r2SCAN+rVV10 gives orthorhombic SrZrO3(101) covered by Be(0001), coincidence cell 2 (remark: this method failed a lab check: work of separation) an ideal work of separation of 1.34 J/m².

r2SCAN+rVV10 predicts that Cu3Au(100) covered by HfGe2(010) has an ideal work of separation of 3.44 J/m², a shortest interatomic distance across the interface of 2.56 Å and a contact potential difference Φ(HfGe2) − Φ(Cu3Au) of -0.742 eV.

r2SCAN+rVV10 gives Ti2InN(0001) covered by AuSn(0001), coincidence cell 2 an ideal work of separation of 3.72 J/m², a shortest interatomic distance across the interface of 2.60 Å and a contact potential difference Φ(AuSn) − Φ(Ti2InN) of -0.299 eV.

r2SCAN+rVV10 gives I4/mcm Zr2Si(101) on P63mc AlN(10-10) (remark: this method failed a lab check: work of separation) an ideal work of separation of 2.24 J/m².

r2SCAN+rVV10 predicts that TiAl3(001) covered by Nb5Se4(110) has an ideal work of separation of 1.98 J/m², a shortest interatomic distance across the interface of 2.51 Å and a contact potential difference Φ(Nb5Se4) − Φ(TiAl3) of -0.403 eV.

r2SCAN+rVV10 predicts that LaRh(010) covered by AuZn(110) has an ideal work of separation of 1.99 J/m², a shortest interatomic distance across the interface of 2.62 Å and a contact potential difference Φ(AuZn) − Φ(LaRh) of 2.09 eV.

r2SCAN+rVV10 predicts that YN(100) covered by Ca3SnO(100) has an ideal work of separation of 1.14 J/m², a shortest interatomic distance across the interface of 2.27 Å and an interface dipole Δ of -0.295 eV.

r2SCAN+rVV10 predicts that InN(0001)B covered by Hf2N2S(0001), coincidence cell 2 has an ideal work of separation of 2.32 J/m², a shortest interatomic distance across the interface of 2.19 Å and an interface dipole Δ of 0.0936 eV.